{"formula": "gas-phase reaction Co(guan)2 → Co(guan) + guan", "case": "guan: N,N'-diisopropyl-2-dimethylamidoguanidinato", "xc": "ωB97M(2)//PBE0-D3(BJ)", "remark": "not checked against measurements; a ground state's spin is unsure", "bond dissociation enthalpy at 298 K [kJ/mol]": 401.7}
{"formula": "CF2 adsorbed on chlorinated rutile TiO2(110), with 2.6 terminal Cl and 2.6 bridging Cl per nm²", "case": "coverage 0.87 per nm², intact", "xc": "r²SCAN+rVV10", "remark": "the gap nearly closes, so it's sensitive to the cell and method; a bond of the surface opens", "Q_Bader(adsorbate), net [e]": 1.28, "adsorption-induced change in vacuum level, ΔE_vac [eV]": -0.87, "absolute Hirshfeld spin moment of the adsorbate [μB]": 0.00}
{"formula": "a polycrystalline hcp Ru interconnect line with a 2 nm nonconducting liner", "case": "trench twice as deep as wide, 295 K, diffuse walls, grains as long as the conductor is wide", "xc": "LAK + a Boltzmann-Landauer line model", "remark": "not checked against measurements; some of the line model's inputs missed their lab checks; the functionals differ widely on the bulk resistivity; the grain boundaries' resistance may not be converged", "unit-length resistance of the line at a trench width of 10 nm [Ω/μm]": 2410, "unit-length resistance of the line at a trench width of 15 nm [Ω/μm]": 586, "unit-length resistance of the line at a trench width of 20 nm [Ω/μm]": 247, "unit-length resistance of the line at a trench width of 50 nm [Ω/μm]": 23.5}
{"formula": "fragmentation of cyclo[C(CH2CH3)(SiI2)CHCHCHCH] into ethylcyclopentadienyl and SiI2 (all species adsorbed) on the (011) plane of IrSi (Si termination, axes ordered b < a < c)", "xc": "optB88-vdW//rev-vdW-DF2", "remark": "the same calculation in rev-vdW-DF2 missed its lab check; a lower path, on which other bonds change too, may exist", "transition-state energy relative to the adsorbed reactant [eV]": 1.00}
{"formula": "*CH3C(C)CH → *CH3C(C)C + *H over Rh(111)", "xc": "harmonic transition-state theory on r²SCAN+rVV10//rev-vdW-DF2", "remark": "the same calculation in rev-vdW-DF2 missed its lab check on barriers; the slab's lower magnetic state isn't used", "log10 of the forward rate coefficient in s⁻¹ at 200 °C": 6.6, "log10 of the forward rate coefficient in s⁻¹ at 300 °C": 7.8, "log10 of the forward rate coefficient in s⁻¹ at 400 °C": 8.6, "log10 of the reverse reaction rate per site in s⁻¹ at unit coverages and 300 °C": 8.2}
{"formula": "interstitial H in amorphous In-Ga-Zn oxide (In:Ga:Zn = 2:1:3)", "case": "162-atom sample no. 1", "xc": "HISS", "remark": "a learned potential made the glass; the activation energy is too high, to judge by measurements", "macroscopic migration barrier, highest saddle on the easiest long-range path minus deepest-site energy, q = +1 [eV]": 1.60}
{"formula": "bare C54-TiSi2(001) slab", "case": "reaction RuCp2 → C10H9Ru* + H* (by C-H scission, with further changes of bonds; RuCp2 = bis(cyclopentadienyl)ruthenium), 1.57 nm² supercell", "xc": "rev-vdW-DF2//r²SCAN+rVV10", "remark": "not checked against measurements; other bonds change too; the slab has a lower form", "ΔE, separated reactants → adsorbed products, annealed surface [eV]": -2.94}
{"formula": "β-Sr2GeN2", "case": "crystal structure from r²SCAN, cell edges a, b, c in order of increasing length", "xc": "DFT (r2SCAN)", "remark": "its Fermi surface is small, so slight doping could change this greatly", "Sharvin conductance per unit area through the (001) plane [×10¹⁵ S/m²]": 0.0192, "Sharvin conductance per unit area through the (100) plane [×10¹⁵ S/m²]": 0.0350, "Sharvin conductance per unit area through the (010) plane [×10¹⁵ S/m²]": 0.00874, "Sharvin conductance per unit area through the (110) plane [×10¹⁵ S/m²]": 0.0319, "Sharvin conductance per unit area through the (101) plane [×10¹⁵ S/m²]": 0.0331, "Sharvin conductance per unit area through the (011) plane [×10¹⁵ S/m²]": 0.0153}
{"formula": "monoclinic gallium sesquioxide", "case": "gallium self-interstitial (Ga(i)), total magnetization (μB): 0 for q = +3, 1 for q = +2", "xc": "DD-r²SCAN", "remark": "one charge is never the lowest (negative U)", "triple donor level (3+/2+) above Ev [eV]": 4.38, "triple donor level (3+/2+) below Ec [eV]": 1.16}
{"formula": "gas-phase reaction Ru(EtCp)2 + Si(OH)(NH2)3 → Ru(OSi(NH2)3)(EtCp) + EtCpH", "case": "second reactant: a molecular model of a silanol on nitride; surface modeled: silicon nitride; EtCpH: 1-ethylcyclopentadiene", "xc": "ωB97X-D3(BJ)", "H-C distance (new bond, second product) [Å]": 1.11, "H-C Mayer BO (bond formed, product 2)": 0.92}
{"formula": "amorphous Si3N4", "case": "reaction Si-N + H2 → Si-H + H-N of one molecule with one Si-N bond, at one 1.74 Å bond picked as typical, with the attacked Si bonded to 4 N, and the leaving N to 3 Si at angles of 93° and 145° to the bond", "xc": "r²SCAN+rVV10", "remark": "a learned potential made the glass", "zero-point shift in the energy of the molecular precursor state at the bond (free gas and empty glass as reference) [eV]": 0.22}
{"formula": "surface-bound O2 on aluminum-terminated RuAl(100)", "xc": "r²SCAN+rVV10//rev-vdW-DF2", "remark": "the same calculation in rev-vdW-DF2 missed its lab check on binding energies", "harmonic Gibbs free energy of adsorption at 10 Pa and 200 °C [eV]": -2.03, "harmonic Gibbs free energy of adsorption at 10 Pa and 300 °C [eV]": -1.79, "harmonic Gibbs free energy of adsorption at 10 Pa and 400 °C [eV]": -1.56}
{"formula": "I-elimination step cyclo[CH(SiI)CHCHCHCH]* → cyclo[CH(Si)CHCHCHCH]* + I* on a NiSi(111) slab with Ni/Si termination", "xc": "rev-vdW-DF2", "remark": "the surface itself rearranges", "TS I···Si distance (bond cleavage) [Å]": 3.07, "magnitude of the TS imaginary frequency with the slab atoms held fixed [cm^-1]": 31, "Bader charge on the adsorbate in the transition state (net) [e]": -2.03, "ΔE_ZPE‡ for the forward reaction [eV]": -0.02}
{"formula": "hydroxylated m-ZrO2(-111) surface (4.5 bridging OH/nm²)", "case": "reaction [C5H7O2]* + Ru(tmm)(CO)3 → [C5H7O2]Ru(tmm)(CO)2* + CO (Ru(tmm)(CO)3 = tricarbonyl(trimethylenemethane)ruthenium) at a full inhibitor layer of acetylacetone (enol) (bound by Hacac + OH* → C5H7O2* + H2O; 3.0 per nm²), less one molecule per cell,, 1.33 nm² periodic slab, gas held at 10 Pa", "xc": "transition-state theory on ωB97M-V//r²SCAN+rVV10", "remark": "not checked against measurements; from a constrained structure, not a true saddle; the reference layer relaxed to a lower form; with estimated vibrations", "log10 of the net rate per site in s⁻¹ at 150 °C, for this reaction in the absence of competing ones": -20.6, "log10 of the net rate per site in s⁻¹ at 250 °C, for this reaction in the absence of competing ones": -16.7, "log10 of the net rate per site in s⁻¹ at 350 °C, for this reaction in the absence of competing ones": -14.1}
{"formula": "threefold-coordinated Si with two O and one Si neighbours and an unpaired dangling bond, near the SiO2/Si(110) interface", "case": "1.4 Å into the amorphous SiO2 from interface 1, total charge 0, reaction: Si• + H2O → Si-OH + H", "xc": "RPBE", "remark": "one path at one site in one model; the released atom ends up bonded, not free; an end point may not be fully relaxed; the path dips below its start; not checked against measurements", "initial-state energy, EIS, with the lone neutral dangling bond and H2O in the gas phase as the energy zero [eV]": 0.35}
{"formula": "cubic aluminium", "sg": "Fm-3m", "case": "uniaxial tension along [111] superimposed on a constant hydrostatic pressure of 8 GPa, other stress components relaxed, stress and strain relative to the hydrostatic state", "xc": "DFT (r2SCAN)", "strain enthalpy at 15% tensile strain [meV atom⁻¹]": 130.5, "strain enthalpy at 17.5% tensile strain [meV atom⁻¹]": 168.3}
{"formula": "isolated slab with 6 metal-atom layers built from bulk P42/nmc HfO2 in the (101) orientation", "case": "3.6 × 3.6 × 5.2 Å cell setting, bare surfaces, 2 Hf replaced by Y in the 2nd cation layer and 1 O removed from the slab per 45 Å² cell", "xc": "r²SCAN+rVV10", "remark": "not checked against measurements; the doped film is only metastable; the k-mesh can miss a band edge", "ionization potential (IP) at the face nearest the dopants [eV]": 6.01, "E_vac − E_VBM at the far surface [eV]": 7.16, "dopant-side electron affinity [eV]": 1.86, "electron affinity Eea of the film face away from the dopants [eV]": 3.00, "theoretical band-gap energy (counting any surface states) [eV]": 4.15}
{"formula": "orthorhombic titanium monosilicide", "sg": "Pnma", "case": "random distribution of silicon vacancies, Si-site fraction 24%, overall site fraction 12.0/100, no phonons, direction-averaged", "xc": "PBEsol + Kubo-Greenwood", "remark": "not checked against measurements; may be somewhat high, as the method gives the perfect crystal a resistivity too; the host has few or slow carriers, so it may be off severalfold; the lattice partly rebuilt itself on relaxing; a cell changed shape, which a film might not allow; not fully relaxed", "ρ_res [μΩ-cm]": 179, "concentration-normalised residual resistivity of the defects [μΩ cm per % of sites]": 15}
{"formula": "free-standing Hf0.5Zr0.5O2 slab (parent phase: polar orthorhombic Pca21, orientation: (100), cation layers: 7)", "case": "spontaneous polarization along c, Hf/Zr/Hf/Zr plane sequence, bare slab", "xc": "r²SCAN+rVV10", "remark": "not checked against measurements", "surface energy (mean of both faces) [J/m^2]": 1.88, "energy with respect to the bulk monoclinic (P21/c) phase [meV per cation]": 465.6, "parent bulk phase energy with the monoclinic (P21/c) bulk set to zero [meV per cation]": 38.7, "ΔE_vac (P+ surface minus P− surface) [eV]": -0.24}
{"formula": "amorphous HfO2 with 6.7 OH/nm²", "case": "reaction O-H* + Hf(OtBu)4 → O-Hf(OtBu)3* + tBuOH (Hf(OtBu)4 = tetrakis(tert-butoxo)hafnium) at a full inhibitor layer of aniline (bound by aniline + OH* → C6H6N* + H2O; 4.2 per nm²), 1.19 nm² periodic slab, gas held at 10 Pa", "xc": "transition-state theory on ωB97M-V//r²SCAN+rVV10", "remark": "not checked against measurements; a surface atom is drawn up, over an unknown barrier; an unconfirmed saddle; one patch of a glass that a learned potential made; with estimated vibrations", "common logarithm of the rate coefficient for the reverse process (per second) at 250 °C": 9.9, "log10 of the reactive sticking probability at 250 °C": -23.3}
{"formula": "the aqueous oxidation of the Ge-Si bond of Ge(SiH3)(OH)2-SiH3 (a cluster model of SiGe) by HO2⁻", "case": "1 further explicit water, etchant at 1 mol/L, multistep oxidation", "xc": "PBE0-D3(BJ)/SMD//B3LYP-D4", "remark": "this method missed its lab check; with so few waters the separated reactants lie too high, so the etchant seems too reactive; ωB97M-V's barriers for Ge and SiGe are far above those from measured etch rates", "Gibbs energy of activation at 25 °C taken as the largest increase from the reactants or any preceding minimum [kJ/mol]": 31.2, "common logarithm of the transition-state theory (TST) rate per bond per second in 1 molar etchant at 25 °C": 7.3}
{"formula": "methylated amorphous SiO2 with 2.8 × 10¹⁴ Si-CH3/cm² and 1.4 × 10¹⁴ OH/cm² (SiOCH model)", "case": "reaction O-H* + MoO2Cl2 → O-MoO2Cl* + HCl at a full inhibitor layer of bis(dimethylamino)dimethylsilane (bound by SiMe2(NMe2)2 + H* → SiC4H12N* + C2H7N; 0.7 per nm²), 1.45 nm² periodic slab, gas held at 10 Pa", "xc": "transition-state theory on r²SCAN+rVV10", "remark": "not checked against measurements; one patch of a glass that a learned potential made; the slab may have a lower form; with estimated vibrations", "log10 of the net rate per site in s⁻¹ at 250 °C, for this reaction in the absence of competing ones": -5.9, "log10 of the net rate per site in s⁻¹ at 400 °C, for this reaction in the absence of competing ones": -4.6, "log10 of the net rate per site in s⁻¹ at 550 °C, for this reaction in the absence of competing ones": -3.8}
{"formula": "the reaction AlH2Cl* → AlH2* + Cl* on Al-terminated θ-CuAl2(001)", "xc": "harmonic transition-state theory on RPBE//rev-vdW-DF2", "log10 of the forward rate coefficient in s⁻¹ at 200 °C": 10.2, "log10 of the forward rate coefficient in s⁻¹ at 300 °C": 10.7, "log10 of the forward rate coefficient in s⁻¹ at 400 °C": 11.0, "log10 of the reverse reaction rate per site in s⁻¹ at unit coverages and 300 °C": 10.6, "log₁₀ of the surface reaction probability per collision from the gas phase at 300 °C": 0.0}
{"formula": "adsorbed W(CO)6 on a fluorinated α-Al2O3 (0001) surface carrying 15.3 bridging F atoms per nm²", "case": "0.73 intact molecules per nm²", "xc": "r²SCAN+rVV10", "remark": "not checked against measurements", "binding energy to the surface (negative if bound) [eV]": -0.40}